Compound; Symmetry; Theory; Result
AsTeS3; P21/c; r2SCAN+rVV10; elastic constant C46 0.6 GPa
ordered Ba0.5Sr0.5GaGe; P63/mmc; DFT (r2SCAN); "elastic constant C11 111 GPa; elastic constant C12 21.6 GPa; elastic constant C13 23.8 GPa; elastic constant C33 77.7 GPa; elastic constant C44 38.9 GPa"
Ta10Nb; C2/m; DFT (r2SCAN); elastic constant C46 -0.2 GPa
TaRh6Zn5; Cmmm; DFT (r2SCAN); "elastic constant C11 333 GPa; elastic constant C12 122 GPa; elastic constant C13 166 GPa; elastic constant C22 331 GPa; elastic constant C23 166 GPa; elastic constant C33 285 GPa"
RhPd2Bi4; C2/m; DFT (r2SCAN); "elastic constant C44 36.4 GPa; elastic constant C55 30.8 GPa; elastic constant C66 32.4 GPa; elastic constant C15 -14.5 GPa; elastic constant C25 5.3 GPa; elastic constant C35 15.1 GPa"
MnFeGe; Pnma; DFT (r2SCAN); "elastic constant C44 83.4 GPa; elastic constant C55 63.3 GPa; elastic constant C66 116 GPa"
Ag2AlSbSe4; P1; r2SCAN+rVV10; "elastic constant C11 37.6 GPa; elastic constant C12 40.1 GPa; elastic constant C13 35.0 GPa; elastic constant C22 65.7 GPa; elastic constant C23 42.0 GPa; elastic constant C33 65.7 GPa"
MgNi3B2; P6422; DFT (r2SCAN); "elastic constant C11 356 GPa; elastic constant C12 146 GPa; elastic constant C13 101 GPa; elastic constant C33 471 GPa; elastic constant C44 66.3 GPa"